Simulation summary

1. Pd$_3$Se$_4$(001) surface (space group C2/m), film thickness 11.1 Å: PBEsol average DOS within approximately ±0.2 eV of the Fermi level 0.572 states/eV per atom